Q: What does rSCAN give for Mg3BeS2Se2 in R3m, no. 160 ((10-10) biaxial strain, ε_∥ = -2.25%, ε_⊥ = 0) (remark: doubtful)?
A: The effective mass of electrons is 0.42 m₀.

Task: estimate the GGA-PBEsol result for Hg2Sr3P4 in C2/m, no. 12 (under biaxial strain of +3% in the (010) plane).
Answer: strain energy 13.02 meV atom⁻¹ and average in-plane stress (tensile positive) 2.865 GPa